Calculated properties

Q: What does optB86b-vdW give for the AbC BcA stacking configuration of parallel bilayer CaI2 (atomic planes listed from the bottom, A/B/C for anions and a/b/c for cations) (remark: not checked against measurements)?
A: The rigid-layer shear (C) mode frequency is 12.0 cm⁻¹ and the layer-breathing mode (LBM) frequency for rigid layers is 24.7 cm⁻¹.